Calculated properties

compound; case; method; remark; result
Zr/1H-WS₂ free-standing monolayer with a four-S vacancy cluster made of two adjacent empty columns (one Zr atom); TS for passing through the sheet; r2SCAN+rVV10; -; "distance from the sheet's mid-plane 0.25 Å; Bader charge of Zr 1.32 e; Hirshfeld moment of Zr 0.13 μB; net spin moment 0.0 μB; shortest Zr-W distance 2.33 Å; shortest Zr-S distance 2.65 Å"
single Zr atom on freestanding 1T-TiS₂ monolayer with two S vacancies at nearest sites on opposite faces; in its most strongly bound position; r2SCAN+rVV10; "at its deepest site the atom has taken the place of one Ti, which it pushed off; a lower state that displaces an atom of the sheet isn't counted"; "distance from the sheet's mid-plane 0.04 Å; Bader charge of Zr 1.96 e; Hirshfeld moment of Zr 0.03 μB; net spin moment 2 μB; shortest Zr-S distance 2.36 Å; shortest Zr-Ti distance 3.03 Å"
one Sc atom on free-standing monolayer 1T-TiS2 with two S vacancies, one in each face and as close as they can be; where it lands; r2SCAN+rVV10; this method missed its lab check; distance from the sheet's mid-plane 2.21 Å
single Sr atom on suspended h-BN monolayer with a tetravacancy centred on one N whose 6 edge atoms are each terminated by one H; TS for passing through the sheet; r2SCAN+rVV10; -; "distance from the sheet's mid-plane 0.02 Å; Bader charge of Sr 0.67 e; Hirshfeld moment of Sr 0.03 μB; net spin moment 0.0 μB; shortest Sr-H distance 2.27 Å; shortest Sr-N distance 2.56 Å"
single Cd atom on freestanding monolayer 1H-MoTe₂ with a V_Mo defect; at its final position after adsorption; r2SCAN+rVV10; this method missed its lab check; distance from the sheet's mid-plane 4.04 Å
one Xe atom on free-standing monolayer 1H-MoS2 with a hole of one ring (three Mo and three S columns); in its physisorption well; r2SCAN+rVV10; -; "distance from the sheet's mid-plane 0.06 Å; lateral distance from the defect's centre 0.01 Å; Bader charge of Xe 0.00 e; shortest distance from the guest Xe to the sheet's Mo 3.63 Å; largest displacement of an atom of the sheet 0.04 Å; net spin moment 0.00 μB"
Sc/1H-WSe₂ free-standing monolayer with a four-Se vacancy cluster made of two adjacent empty columns (one Sc atom); in its most strongly bound position; r2SCAN+rVV10; -; "distance from the sheet's mid-plane 2.04 Å; Bader charge of Sc 1.54 e; Hirshfeld moment of Sc 0.06 μB; net spin moment 1 μB; shortest Sc-Se distance 2.58 Å; shortest Sc-W distance 2.79 Å"
single Pb atom on freestanding monolayer 1H-MoTe₂ with a V_Mo defect; at its final position after adsorption; r2SCAN+rVV10; this method missed its lab check; distance from the sheet's mid-plane 3.60 Å